First-principles data

iron bromide (FeBr₃) (R-3) | r2SCAN+U+rVV10 | magnetic moment per atom: 0.00 μ_B/atom
cobalt rhodium telluride (CoRhTe₄) (P2₁/c) | DFT-r2SCAN | magnetic moment per atom: 0.31 μ_B/atom